Simulation summary

When H2 adsorbed on methylated amorphous SiO2 (a model of SiOCH), with 2.8 Si-CH3 and 1.4 OH per nm², carrying the product of O-H* + RuCp2 → O-Ru(C5H5)* + CpH (1.45 nm² cell) is calculated with transition-state theory on optB88-vdW//r2SCAN+rVV10 (remark: not checked against measurements; one patch of a glass that a learned potential made; the slab may have a lower form), the Arrhenius activation energy of molecular desorption (250 °C) is 0.25 eV, the log10 of the rate constant of molecular desorption in s⁻¹ (150 °C) is 12.3 and the log10 of the rate constant of molecular desorption in s⁻¹ (250 °C) is 12.9.